Computed values

1. SrMgAgZn [R3m]: DFT (PBEsol) atomic volume 25.1 Å3/atom
2. InMnTi₂ [Cmmm, No. 65]: MACE-MPA-0 (machine-learned potential) (remark: doubtful: it relaxed to a cell whose proportions differ from the given one's by over 8%) atomic volume 16.1 Å3/atom
3. MoHf₃N₄ [Pmm2, No. 25]: DFT (PBEsol) atomic volume 11.0 Å3/atom
4. YTeF [R3̄m, No. 166]: PET-MAD-S 1.6 (machine-learned potential) atomic volume 24.5 Å3/atom